First-principles data

In3Sn [C2/m], (001) surface; RPBE (remark: relaxed again to a volume 9% larger than its try's); H adsorption energy (RPBE) 0.85 eV; *OH adsorption energy ΔE from RPBE 0.40 eV; E_ads(H) − E_ads(OH) (RPBE) 0.45 eV
hexagonal Zr5Sn3Si (10-10) surface [P63/mcm]; RPBE; H adsorption energy (RPBE) -0.73 eV; O adsorption energy (RPBE) -2.18 eV; DFT-RPBE ΔΔE_ads(H − O) 1.45 eV
Ni3Pt4Sn [I4/mmm], (114) surface; RPBE; H adsorption energy (RPBE) -0.44 eV; S adsorption energy (RPBE) -1.55 eV; DFT-RPBE ΔΔE_ads(H − S) 1.11 eV
monoclinic Cu2MgSiTe3Se (010) surface [Cm]; RPBE; H adsorption energy (RPBE) 0.46 eV